First-principles data

* reaction Hacac* → acac* + H* on Al/Sc-terminated Al3Sc(111), Hacac: acetylacetone (enol), acac: acetylacetonate: r2SCAN+rVV10//rev-vdW-DF2 (remark: the same calculation in rev-vdW-DF2 missed its lab check) energy barrier for the surface reaction from the adsorbed initial state 0.46 eV, transition-state level on the energy profile, with the gas-phase reactant as zero -1.32 eV
* reaction RuO(Cp)* → RuO* + (Cp)* on Ru(0001): r2SCAN+rVV10//rev-vdW-DF2 (remark: the same calculation in rev-vdW-DF2 missed its lab check; only an estimate, as no saddle converged) energy barrier for the surface reaction from the adsorbed initial state 0.89 eV
* HF(a) → F(a) + H(a) dissociation step on the Si/Ti-terminated Ti5Si3(0001) facet: RPBE//rev-vdW-DF2 (remark: the program warned about an electronic state) energy barrier for the surface reaction from the adsorbed initial state 0.05 eV, transition-state level on the energy profile, with the gas-phase reactant as zero -0.21 eV
* the reaction Mo(NH2)Cl3* → Mo(HCl)(NH)Cl2* on Mo/N-terminated β-Mo2N(001): optB88-vdW//rev-vdW-DF2 (remark: the same calculation in rev-vdW-DF2 missed its lab check) energy barrier for the surface reaction from the adsorbed initial state 2.82 eV
* CH3C(C)CH3* → CH3C(C)CH2* + H* on Al/Ni-terminated NiAl(110): r2SCAN+rVV10//rev-vdW-DF2 (remark: the same calculation in rev-vdW-DF2 missed its lab check; the surface itself rearranges) energy barrier for the surface reaction from the adsorbed initial state 1.11 eV
* surface decomposition of SiBr2N(CH3)2* to SiBrN(CH3)2* + Br* on the Si termination of tetragonal-phase MoSi2(112): RPBE//rev-vdW-DF2 energy barrier for the surface reaction from the adsorbed initial state 0.07 eV
* dissociation of adsorbed SiCl2I2 into adsorbed SiClI2 and adsorbed Cl on the Ru/Si-terminated (110) surface of CsCl-type RuSi: r2SCAN+rVV10//rev-vdW-DF2 (remark: the same calculation in rev-vdW-DF2 missed its lab check; the path may rise further; it probably has a faster way to split; only an estimate, as no saddle converged; further bonds break past the saddle) energy barrier for the surface reaction from the adsorbed initial state 0.06 eV, transition-state level on the energy profile, with the gas-phase reactant as zero -1.10 eV
* reaction AlH2(Cp)* → AlH2* + (Cp)* on Al-terminated θ-CuAl2(001): r2SCAN+rVV10//rev-vdW-DF2 (remark: the same calculation in rev-vdW-DF2 missed its lab check) energy barrier for the surface reaction from the adsorbed initial state 0.36 eV, transition-state level on the energy profile, with the gas-phase reactant as zero -1.66 eV